Task: estimate the DFT-PBEsol result for Zn substituting for Sn (site 1 of 3) in Ba2Pt3AgSn4 in P-4m2 (1 in 16).
Answer: DOS near E_F (about ±0.4 eV) 0.516 states/eV per atom

Q: What does OFR2 give for the neutral Au vacancy (VAu) (site 2 of 5) in orthorhombic AgAu5 in Amm2, no. 38 (calculated in a cell of 36 atoms)?
A: The DOS near E_F (about ±0.4 eV) is 0.306 states/eV per atom.

Task: estimate the r²SCAN+SOC result for a N-on-C substitution (NC) in a sheet of Nb2CSe2 (site fraction 1/9).
Answer: DOS near E_F (about ±0.4 eV) 0.237 states/eV per atom

Task: estimate the WC result for TaNb3C4 in Pm-3m.
Answer: DOS near E_F (about ±0.4 eV) 0.349 states/eV per atom

Task: estimate the DFT-PBEsol result for a sheet of GeSbTe3.
Answer: DOS near E_F (about ±0.4 eV) 0.505 states/eV per atom

Q: What does DFT-PBEsol give for a neutral Rh-on-Pt antisite in YRhPtSi2 in I-4m2 (25-atom cell)?
A: The DOS near E_F (about ±0.4 eV) is 0.483 states/eV per atom.

Task: estimate the WC result for a Ga-on-Pd substitution (GaPd) in B2 AlPd in Pm-3m, no. 221 (25% Ga substitution).
Answer: DOS near E_F (about ±0.4 eV) 0.274 states/eV per atom

Task: estimate the AM05 result for tetragonal GaPd2Y3 in P4/mmm, no. 123.
Answer: DOS near E_F (about ±0.4 eV) 0.621 states/eV per atom